Computed values

## zinc on the hafnium site near the interface of a-HfO₂ on a-In₃GaZn₂O₈, a-HfO₂ side, 2.0 Å from interface 1, site with 8 O nearest neighbors
HISS results
remark: one site in one model; includes a wider rearrangement of the stack; involves a charge at which the stack's own anions bond to each other; not converged with the cell's size; the same calculation in HSE06 missed its lab check
(+2/0) charge transition level above the VBM of amorphous In₃GaZn₂O₈: 1.74 eV
(0/-2) charge transition level above the VBM of amorphous In₃GaZn₂O₈: 2.03 eV

## nitrogen on the oxygen site near the interface of a-Al₂O₃ on a-In₃GaZn₂O₈, 6.9 Å into the a-In₃GaZn₂O₈ from interface 1
HISS results
remark: one site in one model; the glass itself may hold the carrier; includes a wider rearrangement of the stack; the same calculation in HSE06 missed its lab check
(+3/-1) charge transition level above the VBM of amorphous In₃GaZn₂O₈: 2.27 eV